Calculated properties

| Formula | System | Theory | Remark | Result |
|---|---|---|---|---|
| CoCl2(10-14) + 1 CoCl2 unit | reaction Co* + 2 Cl* + CH3OH(g) → CoCl(OCH3)(g) + HCl(g) at the added Co atom (originally bonded to 4 Cl), lateral cell area of 1.49 nm² | r2SCAN+rVV10 | this method missed its lab check on which materials etch | overall reaction energy per atom removed 2.04 eV |
| free-standing Hf0.5Zr0.5O2 slab (parent phase: monoclinic P21/c, orientation: (110), cation layers: 8) | Hf planes alternating with Zr planes, NH3 coverage: 1 per 38 Å² cell on each face | one-shot HSE06 on r2SCAN+rVV10 orbitals and geometries | not checked against measurements; sensitive to the arrangement of H | change in ionisation energy from the bare film (from the bulk band edge, mean of both faces) -1.27 eV |